Calculated properties

formula & symmetry & method & remark & result \\
\hline
MnPdPt₂O₆ & P2/m & Boltzmann equation in the hybrid HSE06 & without scattering by spins & ratio of κ_L along the most conductive direction to that along the least conductive at 300 K (Boltzmann transport, HSE06) 1.55; lowest principal lattice thermal conductivity (LTC) at 300 K from an HSE06 phonon BTE calculation 22.09 W/m-K; HSE06 lattice thermal conductivity κ_lat at 300 K, averaged over x, y and z 27.9 W/m-K \\
RuPoSe & Pca2₁ & optB86b-vdW & - & heat of formation -0.16 eV/atom \\